Crystal, System, Theory, Remark, Log10 of the forward rate constant in s⁻¹ (200 °C), Log10 of the forward rate constant in s⁻¹ (300 °C), Log10 of the forward rate constant in s⁻¹ (400 °C)
RhCl(PF3)2* → Rh(PF3)2* + Cl* on Rh(211) precovered with 7.3 CO/nm², 1.78 nm² cell, harmonic transition-state theory on RPBE//rev-vdW-DF2, "it may split as it lands; may be too fast, as any rise to the separated fragments isn't counted", 11.9, 12.0, 12.0